DFT results

We ran r2SCAN+rVV10//rev-vdW-DF2 on CH3 adsorbed on Ru(0001) precovered with 1.3 PhEt per nm² (1.59 nm² cell, PhEt: ethylbenzene) (remark: the same calculation in rev-vdW-DF2 missed its lab check on clean surfaces) and found that its adsorption energy (negative if bound) is -2.26 eV. We ran RPBE on CO on an otherwise clean Ni(111) surface (molecularly adsorbed at 1.20 per nm²) (remark: the same calculation in r2SCAN+rVV10 missed its lab check) and found that its adsorption energy (negative if bound) is -1.50 eV. We ran ωB97M-V//r2SCAN+rVV10 on Ru(EtCp)2 adsorbed on hydroxylated monoclinic ZrO2(-111), with 4.5 bridging OH per nm² (molecularly adsorbed at 0.75 per nm²) (remark: not checked against measurements) and found that its adsorption energy (negative if bound) is -1.16 eV. We ran RPA+rSE@PBEsol//r2SCAN+rVV10 on SiH₄ on NH₂/H-terminated Si(100)-(2×1), one of each per dimer, with the NH₂ groups all on one side of the dimer row (molecularly adsorbed at 0.85 per nm²) (remark: not checked against measurements) and found that its adsorption energy (negative if bound) is -0.20 eV. We ran HSE06-D3//r2SCAN+rVV10 on Cl₂ adsorbed at the bare (010) face of β-Ga₂O₃ (molecularly adsorbed at 0.73 per nm²) (remark: not checked against measurements; the surface is metastable, as it has a lower form; at best metastable, as a reacted form is lower in r2SCAN+rVV10) and found that its adsorption energy (negative if bound) is -0.72 eV. When NH₂ on F-terminated wurtzite ZnO(101̄0), 11.9 F per nm² (molecularly adsorbed at 0.75 per nm²) is calculated with rev-vdW-DF2//r2SCAN+rVV10 (remark: not checked against measurements; the gap nearly closes, so it's sensitive to the cell and method; the surface is metastable, as it has a lower form; a bond of the surface opens), the adsorption energy (negative if bound) is -1.21 eV. When CO on the rutile SnO₂ (110) surface, bare (molecularly adsorbed at 0.78 per nm²) is calculated with RPBE-D3//r2SCAN+rVV10 (remark: electrons probably enter the slab's conduction band, so it's sensitive to the cell and method; a lower structure may have been missed; depends on the slab's thickness; a bond of the surface opens), the adsorption energy (negative if bound) is -0.85 eV. We ran rev-vdW-DF2 on AsH₃ on an otherwise clean Pt(111) surface (molecularly adsorbed at 0.94 per nm²) (remark: the same calculation in r2SCAN+rVV10 missed its lab check; at best metastable, as a reacted form is lower in r2SCAN+rVV10) and found that its adsorption energy (negative if bound) is -1.33 eV. When HCOOH adsorbed on the α-cristobalite SiO₂ (101) surface with 2.4 OSiMe3 nm⁻² and 2.4 OH nm⁻² (molecularly adsorbed at 0.61 per nm²) is calculated with rev-vdW-DF2//r2SCAN+rVV10 (remark: not checked against measurements; distant slab atoms move, so it may depend on the cell's size; one of several forms of this termination; at best metastable, as a reacted form is lower in r2SCAN+rVV10), the adsorption energy (negative if bound) is -0.70 eV. We ran r2SCAN+rVV10 on BuOH adsorbed on bare Cu(111) (molecularly adsorbed at 1.14 per nm²) (remark: this method missed its lab check) and found that its adsorption energy (negative if bound) is -0.86 eV. When NO on O-precovered W(110) (half monolayer, threefold hollows, 2×1 periodicity) (molecularly adsorbed at 0.88 per nm²) is calculated with RPBE (remark: not checked against measurements), the adsorption energy (negative if bound) is -2.10 eV. When imidazole adsorbed on hydroxylated anatase TiO2(001), with 4.7 terminal OH per nm² (molecularly adsorbed at 0.78 per nm²) is calculated with HSE06-D3//r2SCAN+rVV10 (remark: not checked against measurements; the real surface's reconstruction is left out), the adsorption energy (negative if bound) is -1.22 eV. We ran vdW-DF2 on iPrOH adsorbed on bare NiSi(010), in the setting Pnma, whose b is the shortest axis (molecularly adsorbed at 0.89 per nm²) (remark: not checked against measurements; the thin slab distorts; the surface is metastable, as it has a lower form) and found that its adsorption energy (negative if bound) is -0.69 eV. When AlMe2Cl adsorbed on bare β-Si3N4(0001) (coverage 0.67 per nm², intact) is calculated with HSE06-D3//r2SCAN+rVV10 (remark: not checked against measurements; counts from the monomer, though the vapour can be largely dimers; the surface is metastable, as it has a lower form; at best metastable, as a reacted form is lower in r2SCAN+rVV10), the adsorption energy (negative if bound) is -4.43 eV. We ran rev-vdW-DF2 on Ti(NEt2)4 adsorbed on bare C54-TiSi2(001) (molecularly adsorbed at 0.64 per nm²) (remark: not checked against measurements; the thin slab distorts; the surface is metastable, as it has a lower form) and found that its adsorption energy (negative if bound) is -1.78 eV. When AlI₃ adsorbed on CoAl(110) exposing both Al and Co atoms is calculated with RPBE//rev-vdW-DF2 (remark: the same calculation in rev-vdW-DF2 missed its lab check; an adsorbate has partly split), the adsorption energy (negative if bound) is -2.09 eV and the formation energy (against Al(s), HI(g) and H2(g)) is -4.77 eV. When 1,2,4-triazole adsorbed on hydroxylated monoclinic HfO2(-111), with 2.3 terminal OH and 2.3 bridging OH per nm² (molecularly adsorbed at 0.76 per nm²) is calculated with rev-vdW-DF2//r2SCAN+rVV10 (remark: not checked against measurements), the adsorption energy (negative if bound) is -1.48 eV. When surface-bound cyclo[CH₂CH₂CH₂CHCH] on the Si-terminated RhSi(011) slab (MnP-type bulk cell with b < a < c) is calculated with optB88-vdW//rev-vdW-DF2 (remark: the same calculation in rev-vdW-DF2 missed its lab check), the adsorption energy (negative if bound) is -1.16 eV and the formation energy (against CH4(g) and H2(g)) is 3.64 eV. We ran rev-vdW-DF2 on TaF₅ on an otherwise clean Ir(111) surface (molecularly adsorbed at 0.98 per nm²) (remark: the same calculation in r2SCAN+rVV10 missed its lab check; counts from the monomer, though the vapour can be largely dimers) and found that its adsorption energy (negative if bound) is -0.48 eV. We ran RPA+rSE@PBEsol//r2SCAN+rVV10 on BCl₃ on fluorinated α-Al₂O₃(0001) with 15.3 bridging F/nm² (molecularly adsorbed at 0.73 per nm²) (remark: not checked against measurements) and found that its adsorption energy (negative if bound) is -0.25 eV. When MoF₃(ads) on Mo(321) is calculated with rev-vdW-DF2 (remark: this method missed its lab check; some starts fell apart, so it may be short-lived), the adsorption energy (negative if bound) is -5.18 eV and the formation energy (against Mo(s), HF(g) and H2(g)) is -3.67 eV. We ran HSE06-D3//r2SCAN+rVV10 on TiCl₄ on an amorphous InGaZnO₄ film surface with [OH] = 6.9 nm⁻² (molecularly adsorbed at 0.86 per nm²) (remark: not checked against measurements; one small patch, and a learned potential made the glass; the surface is metastable, as it has a lower form; a bond of the surface opens) and found that its adsorption energy (negative if bound) is -2.52 eV. When tricarbonyl(2,3-dimethylbutadiene)ruthenium adsorbed on TiN(111), with a full layer of O in the places of the next N, and H on one O in three (molecularly adsorbed at 1.08 per nm²) is calculated with rev-vdW-DF2 (remark: not checked against measurements; an idealized termination), the adsorption energy (negative if bound) is -0.73 eV. When InMe3 adsorbed on bare θ-TaN(0001), ending in Ta (molecularly adsorbed at 1.12 per nm²) is calculated with r2SCAN+rVV10 (remark: this method missed its lab check; the surface is metastable, as it has a lower form; at best metastable, as a reacted form is lower in r2SCAN+rVV10), the adsorption energy (negative if bound) is -0.59 eV.